Simulation summary

clean, 2×1-reconstructed (001) face of silicon, band of the antisymmetric Si-H stretch of SiH3 bonded to Ge (2 modes per cell) at the reacting site after the step SiH4(g) → SiH3* + H* (at neighbouring atoms of two dimers in one row (bare Ge and bare Ge)), in-plane cell area of 2.4 nm² / rev-vdW-DF2 (remark: not checked against measurements; the product may have lower forms) / integrated IR absorption intensity per cell, polarised along the surface normal 9.7 km/mol
an extra Sb atom in fluorosilicate glass (SiOF) with 7% F, charge +1, mean over cells' lowest sites / DFT-r2SCAN (remark: the glass is a bond-switching model) / Bader charge of Sb 0.86 e / total spin moment of the cell 2 Bohr magnetons
electron-induced heterolysis SiCl(NCO) → SiCl⁺ + NCO⁻ in the gas phase / CCSD(T)//ωB97X-D3(BJ) (remark: not checked against measurements) / thermochemical threshold E_th(0 K) 8.44 eV
clean TiN(100), reaction [CHO2]* + MoCl5 → Cl* + [CHO2]MoCl4* at a full inhibitor layer of HCOOH (bound by HCOOH → CHO2* + ½ H2; 5.6 per nm²), A = 1.78 nm² per cell / rev-vdW-DF2//r2SCAN+rVV10 (remark: not checked against measurements; its electronic state is in doubt) / reaction energy to the adsorbed products, relative to the separated reactants -1.03 eV
an isolated pair of neutral Si and Sb atoms, lowest electronic state found, head-on collision, by centre-of-mass energy / scalar-relativistic ωB97M-V (remark: not checked against measurements; the basis may hold a barely bound electron too tightly) / minimum interatomic separation R_min in a collision at 3000 eV 0.3734 angstrom
amorphous InGaZnO₄ quenched at 3 K/ps, Zn atom (bonded to 4 O; 3.53 Å from the defect) at interstitial H (charge -1; as a hydroxyl; nearest metals Ga at 2.4 Å, In at 2.5 Å, In at 2.8 Å, In at 3.2 Å and Zn at 3.3 Å) / HSE06 on r2SCAN geometries (remark: such values missed their lab check; a learned potential made the glass; it may ionize in a larger cell; metals trap two of the electrons, and in HSE06 such forms are almost never as stable as charge +1; includes a lasting rearrangement of the glass) / nuclear quadrupole coupling constant C_Q of ⁶⁷Zn -19.5 MHz
Ta guest atoms at the symmetric (10-12)[1-210] tilt boundary of hcp Ru, substitutional at Ru site, 1.46 solute atoms/nm² / PBEsol + Landauer transport (remark: the same calculation in r2SCAN missed its lab check on pure metals' clean boundaries; may not be converged) / solute contribution to the specific grain boundary resistance 0.006 fΩ m² / RA 0.550 fΩ m² / mean electron reflectance 48.8 % / Landauer conductance per unit area 0.8876 ×10¹⁵ S/m²
the gas-phase reaction Ru(thd)2 → Ru(thd) + thd, thd: 2,2,6,6-tetramethyl-3,5-heptanedionato / ωB97M-V//PBE0-D3(BJ) (remark: not checked against measurements; a ground state's spin is unsure) / bond dissociation enthalpy at 298 K 446.1 kJ/mol / G(products) − G(reactants) at 298 K and 1 bar 376 kJ/mol / G(products) − G(reactants) at 500 K and 1 bar 325 kJ/mol / G(products) − G(reactants) at 700 K and 1 bar 276 kJ/mol
a-HfO₂ slab with 6.7 surface OH per nm², reaction C3H7Cl2OSi* + H* → C3H8Cl2OSi at a full inhibitor layer of trichloro(propyl)silane (bound by Si(nPr)Cl3 + H* → SiC3H7Cl2* + HCl; 2.5 per nm²), A = 1.19 nm² per cell / ωB97M-V//r2SCAN+rVV10 (remark: r2SCAN+rVV10 missed its lab check on layers' densities and losses; one patch of a glass that a learned potential made) / barrier height 1.21 eV / ΔE_rxn to the adsorbed products 1.12 eV / reaction energy including product desorption 2.79 eV / E_des of the gaseous product 1.67 eV
gas-phase reaction Zr(nPr)4 → ZrH(nPr)3 + propene / PBE0-D3(BJ) (remark: not checked against measurements) / enthalpy of reaction at 298 K 120.5 kJ/mol / reaction entropy change at 298 K, 1 bar 164 J/(mol K)
the reaction W(N(CH3)2)* + H* → W* + HN(CH3)2* on W(110) / rev-vdW-DF2 (remark: this method puts whole depositions too far uphill) / reaction energy for separately adsorbed reactants and products 0.62 eV
polar orthorhombic (Pca21) ZrO₂ with Sb on 12.5% of the cation sites and compensating vacancies on 3.12% of the O sites, fully relaxed, one Zr₂₈Sb₄O₆₂ SQS, lowest unconstrained polarization switching pathway found for 32 f.u. / DFT-PBEsol (remark: not checked against measurements; its saddle is one of uniform reversal) / transition-state energy for polarization switching, relative to the initial polar state 25.1 meV per formula unit
AuBiPb₂Te₂S₃ [Pmmn], r²SCAN geometry, a < c < b setting / LAK + Boltzmann transport with a constant mean free path (remark: the same calculation in r2SCAN missed its lab check; without dispersion, so weakly bound layers or chains may lie too far apart; so anisotropic that a polycrystal's value can lie far from the mean; numerically unsure, as it hardly conducts in one direction) / ordinary Hall coefficient R_0 at 295 K in a weak field parallel to a (negative for electron-like carriers) -1.52 ×10⁻¹⁰ m³/C / ordinary Hall coefficient for B ∥ b and ω_cτ ≪ 1 at 295 K (R_H < 0 for electrons) 12.7 ×10⁻¹⁰ m³/C / ordinary Hall coefficient R_0 in the low-field limit (T = 295 K, H ∥ c, negative for electrons) -23.9 ×10⁻¹⁰ m³/C / directional mean of the ordinary Hall coefficient for ω_cτ ≪ 1 at 295 K (R_H < 0 for electrons) -4.24 ×10⁻¹⁰ m³/C
the gas-phase reaction WEt6 + NH3 → WEt5(NH2) + C2H6 / r2SCAN-D4//PBE0-D3(BJ) (remark: not checked against measurements) / enthalpy of reaction at 298 K -106.0 kJ/mol
WF₆ + BCl₃ → WClF₅ + BCl₂F (gas-phase ligand exchange) / transition-state theory with Eckart tunneling on ωB97M-V//ωB97X-D3(BJ) (remark: not checked against measurements) / log10(k_∞/cm³ molecule⁻¹ s⁻¹) at 100 °C -24.7 / log10(k_∞/cm³ molecule⁻¹ s⁻¹) at 200 °C -22.4 / log10(k_∞/cm³ molecule⁻¹ s⁻¹) at 300 °C -20.9 / log10(k_∞/cm³ molecule⁻¹ s⁻¹) at 400 °C -19.8
gaseous TiOF2, name: difluorooxotitanium / ωB97M-V//ωB97X-D3(BJ) / Ti 3d weight in the excess-electron MO of the relaxed anion 69 % / Ti 4s weight in the excess-electron MO of the relaxed anion 25 % / r.m.s. radius of the attached electron's orbital in the geometry-optimised anion 1.4 angstrom
ordered Hf₀.₅Zr₀.₅O₂ [Pc], Cu-for-Hf substitution, total magnetic moment 3 μB for q = +2 and 4 μB for q = +1, metastable configuration at q = +1 / DD-r2SCAN (remark: the same atoms are lower as another defect; one charge is never the lowest (negative U); the host also self-traps holes; such values missed their lab check) / vertical valence-band-to-defect transition energy, initial charge +2 2.39 eV
Ru(CH₃CH(CH₂)CH₃)Cl₃* dissociation to RuCl₃* and CH₃CH(CH₂)CH₃* on Al-terminated RuAl(100) / harmonic transition-state theory on RPBE//rev-vdW-DF2 (remark: a bond is so stretched that an adsorbate may be little more than its pieces) / 300 °C reverse rate constant per site at unit coverages, log10(k/s⁻¹) 0.5
bare Rh(111) surface, MoCl5 adsorbed, A = 0.99 nm² per cell / r2SCAN+rVV10 (remark: r2SCAN+rVV10's magnetism here may be an artefact) / ΔE_ads for the molecularly adsorbed state (negative = stable) -5.09 eV
cleavage of the SiF₂I–Br bond in gas-phase SiF₂BrI / r2SCAN-D4//ωB97X-D3(BJ) (remark: not checked against measurements) / ΔE_diss(0 K) 3.94 eV
gallium nitride (GaN), Al–N complex (Al_Ga–Nᵢ), charge 0, spin 1/2, about C1 symmetry, nucleus: Ga with 4 N at 1.89 to 1.94 Å, 2.78 Å from the atom with the most spin / DFT-HSE06 (remark: the isotropic part lacks core polarization) / A_iso(⁶⁹Ga) 92.1 MHz / Ga-69 dipolar hyperfine constant A_dip (A∥ = A_iso + 2A_dip) 13.0 MHz
amorphous gallium-zinc oxide (1:5 Ga:Zn), O atom (bonded to 1 Ga and 3 Zn; 2.93 Å from the defect) at an O vacancy (charge +2; the missing O was bonded to 1 Ga and 2 Zn; nearest metals Zn at 2.3 Å, Zn at 2.6 Å, Zn at 2.7 Å, Zn at 2.7 Å and Ga at 3.1 Å) / LAK on r2SCAN geometries (remark: such values missed their lab check; a learned potential made the glass; includes a lasting rearrangement of the glass) / C_Q(¹⁷O) -2.92 MHz
bromellite (BeO), Li-for-Be substitution, ground-state configuration in each charge state / DFT-HSE06 (remark: not checked against measurements) / minimum principal component of the elastic dipole tensor, charge state -1, Fermi level at the valence band maximum (positive for expansion) 2.5 eV / elastic dipole tensor, middle principal component, q = -1, E_F at VBM, positive if the defect expands the lattice 9.8 eV / maximum eigenvalue of the elastic dipole tensor P_ij for q = -1 and E_F = E_VBM (positive = expansive) 9.8 eV
Br in place of one Sc atom 2.6 Å below the Sc-terminated ScSi(010) surface, axes c < a < b, Br relaxes off the site / RPBE on rescaled rev-vdW-DF2 geometries (remark: the same calculation in rev-vdW-DF2 missed its lab check on pure metals; run without spin, though it may be magnetic; reference state: run without spin, though it may be magnetic; reference state: metastable, as a structure with a displaced host atom lies lower) / segregation energy relative to the equivalent site 4.8 Å below the surface (negative if this site is favored) 0.06 eV
reaction of H₂O₂ with GeF(SiH₃)₃ in water to give H₂O and GeF(SiH₃)₂(OSiH₃), undissociated solutes at 1 mol L⁻¹ in pure water, no explicit solvent molecules / DLPNO-CCSD(T)/CBS//B3LYP-D4 plus ωB97M-V/SMD solvation (remark: checked against only a few measurements) / reaction Gibbs energy Δ_rG at 25 °C -445.9 kJ/mol
polar o-ZrO₂ with 6.25% of the cations replaced by Ce, σ = 0, single SQS configuration, Zr₃₀Ce₂O₆₄ / r2SCAN+rVV10 / direction-averaged clamped-strain static permittivity 26.3 / low-frequency dielectric constant along [100], the long axis, at constant strain 22.3 / static dielectric constant along b at fixed strain 27.9 / ε_cc(0) at fixed strain, c being the polar axis 28.7
third transition state in the aqueous cleavage of the Al-O bond of Al(OH)2(H2O)-OSi(OH)3 (a cluster model of a silicate of Al) by NH2OH (by its O), 3 further explicit waters, etchant at 1 mol/L, a path on which the metal first binds the new group; at this point: Al-O breaks / B3LYP-D4/C-PCM / length of the Al–O bond to the leaving group 2.547 angstrom / unsigned wavenumber of the imaginary mode 70 cm-1
one Mo atom adsorbed on two Pt monolayers grown pseudomorphically on Ir(111) / DFT-PBEsol (remark: not checked against measurements; functionals disagree on its spin; the added element's arrangement is assumed) / E_a for hopping along the fast-diffusion direction 0.209 eV
SiI₃CH₂CHCH₂* -> SiI₂CH₂CHCH₂* + I* on IrSi(011) with Si termination, in the b < a < c setting / r2SCAN+rVV10//rev-vdW-DF2 (remark: the same calculation in rev-vdW-DF2 missed its lab check) / activation energy from the adsorbed reactant 0.75 eV / transition-state energy referenced to the vapour-phase reactant -1.20 eV
a-Si₃N₄ surface bearing 4.3 NH₂ groups and 4.3 NH groups per nm², reaction N-H* + HfCp2Cl2 → N-Hf(C5H5)2Cl* + HCl (HfCp2Cl2 = dichlorobis(cyclopentadienyl)hafnium) at a full inhibitor layer of acetic acid (bound by AcOH + NH2* → C2H3O2* + NH3; 4.3 per nm²), less one molecule per cell,, A = 1.16 nm² per cell / ωB97M-V//r2SCAN+rVV10 (remark: not checked against measurements; a spectator ligand has slipped on or left its metal; its edge-sharing tetrahedra may be unusually reactive; one patch of a glass that a learned potential made; the slab has a lower form) / reaction energy to the adsorbed products, relative to the separated reactants 1.71 eV
Sr single atom on pristine 1T-phase PtSe₂ monolayer, free-standing / rev-vdW-DF2 on r2SCAN+rVV10 geometries (remark: not checked against measurements; may not be converged) / through-plane migration barrier across the sheet from the landing site 2.47 eV
Si dangling bond (backed by three Si) with added H near the interface of nitrided SiO2 on Si(001), depth in Si = 1.4 Å, relative to interface 1 / DFT-HSE06 (remark: one site in one model; a lower structure may be missing; this method missed its lab check) / ΔE_pass (molecular H₂ reference, E_F at Si midgap, negative if exothermic) -1.20 eV